Computed values

[ωB97X-D3(BJ)] transition state of the gas-phase oxidative addition Rh(acac) + HBr → RhH(acac)Br, triplet path; acac: acetylacetonate: magnitude of the imaginary vibrational frequency = 388 1/cm, sum of Hirshfeld charges on the atoms of the first reactant = -0.13 e, net spin population on the first reactant fragment = 1.95
[ωB97X-D3(BJ)] the transition state of the gas-phase abstraction Ta(CH3)3Cl2 + NH2 → Ta(CH2)(CH3)2Cl2 + NH3, doublet path: magnitude of the imaginary vibrational frequency = 1112 1/cm, Ta–N bond length (additional bond between the reactants) = 2.17 Å, MBO(Ta–N) for the additional bond between reactants 1 and 2 = 0.70, sum of Hirshfeld charges on the atoms of the first reactant = 0.06 e, net spin population on the first reactant fragment = 0.86
[ωB97X-D3(BJ)] transition state for the abstraction channel leading to Si(CH₃)₃ + CH₄ in the gas-phase reaction of SiH(CH₃)₃ with CH₃, via the spin-doublet route: magnitude of the imaginary vibrational frequency = 1165 1/cm, sum of Hirshfeld charges on the atoms of the first reactant = 0.04 e, net spin population on the first reactant fragment = 0.38
[B3LYP-D4/C-PCM] the first transition state in the aqueous cleavage of the Hf-O bond of Hf(OH)3-OTi(OH)3 (a cluster model of doped or mixed HfO2) by F⁻, 3 further explicit waters, etchant at 1 mol/L, a path on which the metal first binds the new group; at this point: Hf-F forms: magnitude of the imaginary vibrational frequency = 106 1/cm, Hf···F distance for the bond being formed = 2.776 Å
[ωB97X-D3(BJ)] the transition state of the gas-phase protolysis Rh(CH3O)2F4 + CH3OH → Rh(CH3O)3F3 + HF, quartet path: magnitude of the imaginary vibrational frequency = 72 1/cm, sum of Hirshfeld charges on the atoms of the first reactant = -0.26 e, net spin population on the first reactant fragment = 2.02
[ωB97X-D3(BJ)] transition state of the gas-phase abstraction Cu(Me-amd) + H → Cu(CH3NC(CH2)NCH3) + H2, doublet path; Me-amd: N,N'-dimethylacetamidinate: magnitude of the imaginary vibrational frequency = 1481 1/cm, sum of Hirshfeld charges on the atoms of the first reactant = 0.02 e, net spin population on the first reactant fragment = 0.57
[ωB97X-D3(BJ)] the transition state of the gas-phase ligand exchange GeH2Cl2 + BH3 → GeH3Cl + BH2Cl, singlet path: magnitude of the imaginary vibrational frequency = 200 1/cm, Ge–B bond length (additional bond between the reactants) = 2.59 Å, MBO(Ge–B) for the additional bond between reactants 1 and 2 = 0.16, sum of Hirshfeld charges on the atoms of the first reactant = 0.19 e
[B3LYP-D4/C-PCM] the second transition state in the aqueous cleavage of the Ti-N bond of Ti(OH)3-NHTi(OH)3 (a cluster model of the oxidised surface of a nitride of Ti) by two HF, 3 further explicit waters, etchant at 1 mol/L, its parts already together, a path on which the metal first binds the new group; at this point: Ti-F forms: magnitude of the imaginary vibrational frequency = 102 1/cm
[B3LYP-D4/C-PCM] second transition-state structure of Si-N bond rupture in aqueous Si(NH₂)₃-NH₂ (Si₃N₄ cluster) by HF₂⁻ plus NH₄⁺, 3 further explicit waters, etchant at 1 mol/L, its parts already together, associative path; at this point: H transfer: magnitude of the imaginary vibrational frequency = 1055 1/cm
[ωB97X-D3(BJ)] transition state of the gas-phase ligand exchange Sc(acac)3 + BH3 → ScH(acac)2 + BH2OC(CH3)(CHC(CH3)(O)), singlet path, step 2 of 2; acac: acetylacetonate: magnitude of the imaginary vibrational frequency = 517 1/cm, Sc–B bond length (additional bond between the reactants) = 2.91 Å, MBO(Sc–B) for the additional bond between reactants 1 and 2 = 0.15, sum of Hirshfeld charges on the atoms of the first reactant = 0.26 e
[ωB97X-D3(BJ)] the transition state of the gas-phase abstraction Rh(MeCp)(chd) + O → Rh(cyclo[C(CH2)CHCHCHCH])(chd) + OH, triplet path; chd: 1,3-cyclohexadiene: magnitude of the imaginary vibrational frequency = 2268 1/cm, Rh–O bond length (additional bond between the reactants) = 1.90 Å, MBO(Rh–O) for the additional bond between reactants 1 and 2 = 0.91, sum of Hirshfeld charges on the atoms of the first reactant = 0.32 e, net spin population on the first reactant fragment = 1.34
[B3LYP-D4/C-PCM] the first transition state in the aqueous cleavage of the Hf-O bond of Hf(OH)3-OSi(OH)3 (a cluster model of a silicate of Hf) by F⁻, 3 further explicit waters, etchant at 1 mol/L, a path on which the metal first binds the new group; at this point: Hf-F forms: magnitude of the imaginary vibrational frequency = 103 1/cm, Hf···F distance for the bond being formed = 2.789 Å
[ωB97X-D3(BJ)] the transition state of the gas-phase protolysis Ni(Me-amd)2 + HCOOH → Ni(Me-amd)(HCOO) + HMe-amd, singlet path; HMe-amd: N,N'-dimethylacetamidine, Me-amd: N,N'-dimethylacetamidinate (remark: spin-contaminated): magnitude of the imaginary vibrational frequency = 67 1/cm, sum of Hirshfeld charges on the atoms of the first reactant = 0.33 e, magnitude of the summed atomic spin populations of the first reactant = 0.04
[ωB97X-D3(BJ)] activated complex through which SnH₂Cl₂ and SiH₄ exchange ligands in the gas phase to form SnH₃Cl and SiH₃Cl, on the S = 0 spin surface: magnitude of the imaginary vibrational frequency = 291 1/cm, Sn–Si bond length (additional bond between the reactants) = 3.09 Å, MBO(Sn–Si) for the additional bond between reactants 1 and 2 = 0.21, sum of Hirshfeld charges on the atoms of the first reactant = -0.05 e
[ωB97X-D3(BJ)] transition state for the gas-phase protolysis reaction SiF₃I + HI → SiF₂I₂ + HF, on the S = 0 spin surface: magnitude of the imaginary vibrational frequency = 248 1/cm, sum of Hirshfeld charges on the atoms of the first reactant = -0.04 e
[ωB97X-D3(BJ)] transition state for the gas-phase protolysis reaction Hf(OH)₂I₂ + H₂O → Hf(OH)₃I + HI, on the S = 0 spin surface: magnitude of the imaginary vibrational frequency = 362 1/cm, sum of Hirshfeld charges on the atoms of the first reactant = 0.06 e